| formula | space group | case | method | result |
|---|---|---|---|---|
| hexagonal CNbZr$_{2}$ | P$\bar{6}$m2, no. 187 | - | SevenNet-0 (machine-learned potential) | minimum optical phonon frequency ω$_{min}$ at the Γ point (imaginary modes negative) 28.62 1/cm |
| PtNiSe4 | P2/m | on the lattice of PtNiS4 | r2SCAN+D3(BJ) | minimum optical phonon frequency ω$_{min}$ at the Γ point (imaginary modes negative) 110.0 1/cm |
| Be4SiGe | R-3m | - | DFT (PBEsol) | minimum optical phonon frequency ω$_{min}$ at the Γ point (imaginary modes negative) -61.83 1/cm |
| monoclinic Au$_{2}$Br$_{4}$CsRb$_{5}$ | C2/m, no. 12 | -1.5% (001) biaxial strain, out-of-plane dimension fixed | DFT (PBEsol) | minimum optical phonon frequency ω$_{min}$ at the Γ point (imaginary modes negative) 32.04 1/cm; average electronic part of the relative permittivity 3.049; direction-averaged n(0) 1.746 |